First-principles data

* hafnium oxide (HfO2) (space group No. 12), biaxially strained by +1.6% in the (100) plane, cell otherwise fixed: HSE06@PBE calculated E_g 6.61 eV [experiment: unstrained HfO2 (phase not stated): band gap = 5.8 eV (approximate value)]
* lead selenide (PbSe), two-dimensional crystal: optB88-vdW calculated E_g 1.40 eV